DFT results

- bare (100) face of copper, MoCl5 adsorbed, supercell area of 1.01 nm²: r2SCAN+rVV10 adsorption-induced dipole moment per cell, positive if its positive end points away from the surface -0.69 e Å, ΔΦ 1.15 eV, adsorption-energy ZPE correction 0.00 eV, molar entropy of adsorption (harmonic) at 250 °C and 1 bar -184 J/(mol K)
- bare (0001) face of cobalt, H2O adsorbed on a full inhibitor layer of 3-hexyne (bound by hexyne → C6H9* + ½ H2; 3.4 per nm²), supercell area of 1.47 nm²: r2SCAN+rVV10 adsorption-induced dipole moment per cell, positive if its positive end points away from the surface -0.21 e Å, ΔΦ 0.25 eV, adsorption-energy ZPE correction 0.04 eV, molar entropy of adsorption (harmonic) at 250 °C and 1 bar -96 J/(mol K)
- bare (110) face of tungsten, H2O adsorbed on a full inhibitor layer of isopropanol (bound by iPrOH → C3H7O* + ½ H2; 4.0 per nm²), supercell area of 1.48 nm²: r2SCAN+rVV10 (remark: includes a rearrangement of the surface) adsorption-induced dipole moment per cell, positive if its positive end points away from the surface 0.01 e Å, ΔΦ -0.01 eV, adsorption-energy ZPE correction 0.09 eV, molar entropy of adsorption (harmonic) at 250 °C and 1 bar -149 J/(mol K)
- bare (111) face of rhodium, MoO2Cl2 adsorbed, supercell area of 0.99 nm²: r2SCAN+rVV10 (remark: r2SCAN+rVV10's magnetism here may be an artefact) adsorption-induced dipole moment per cell, positive if its positive end points away from the surface -0.33 e Å, ΔΦ 0.58 eV, adsorption-energy ZPE correction 0.00 eV, molar entropy of adsorption (harmonic) at 250 °C and 1 bar -177 J/(mol K)